Calculated properties

| Compound | System | Method | Remark | Result |
|---|---|---|---|---|
| SiO2(101) surface (α-cristobalite) bearing 4.9 OH/nm² as single silanols | reaction O-Sn(NMe2)3* + H → O-Sn(NMe2)2* + HNMe2 (ligand's removal by a hydrogen atom; following O-H* + Sn(NMe2)4 → O-Sn(NMe2)3* + HNMe2; the grafted Sn is bonded to one O of the surface), A = 1.63 nm² per surface cell | HSE06-D3(BJ)//r2SCAN+rVV10 with a ωB97M-V cluster correction | not checked against measurements; a barrierless path may exist; a lower path may exist; the surface has already gained unpaired spins | activation barrier (from the adsorbed state) 0.96 eV; overall barrier (largest rise from any state to a later one, desorption included) 0.96 eV |
| otherwise H-covered Si(001)-(2×1) with an in-plane strain of −3.0% | reaction Cl* + H* → HCl(g) (recombinative desorption) at neighbouring atoms of two dimers in one row (Si-Cl and Si-H), A = 2.22 nm² per surface cell | rev-vdW-DF2//r2SCAN+rVV10 | r2SCAN+rVV10 missed its lab check on barriers; a state with two lone dangling bonds may have a lower, spin-polarized form; the saddle may be that of another motion | activation barrier 2.79 eV; reverse barrier (from the adsorbed products) 0.01 eV; overall barrier (largest rise from any state to a later one, desorption included) 3.14 eV |
| beta-Si3N4 (0001) surface, 6.0 NH2/nm² + 6.0 NH/nm² | reaction N-H* + SiMe(NMe2)3 → N-SiMe(NMe2)2* + HNMe2 (first ligand exchange), A = 1.50 nm² per surface cell | RPBE//r2SCAN+rVV10 | r2SCAN+rVV10 missed its lab check on barriers | activation barrier (from the adsorbed state) 2.68 eV; transition-state energy (relative to the separated reactants) 3.13 eV; reverse barrier (from the adsorbed products) 2.45 eV; overall barrier (largest rise from any state to a later one, desorption included) 3.13 eV |
| Si0.5Ge0.5(100)-(2×1), with one H on each dimer atom | etch step (*Ge)(*Si)Si(OH)2 + H2O(g) → (*Ge)Si(OH)3 + *SiH (H2O breaking the Si-Si back bond; once the site has reacted with 1 H2O), at the Si that starts bonded to O at 1.64, O at 1.65, Si at 2.36 and Ge at 2.41 Å, whose 2.36 Å bond breaks, 1.22 nm² cell | r2SCAN+rVV10 | this method missed its lab check on barriers; one random arrangement of the alloy | activation barrier (from the adsorbed state) 1.31 eV; transition-state energy (relative to the separated reactants) 0.80 eV; reverse barrier 1.77 eV |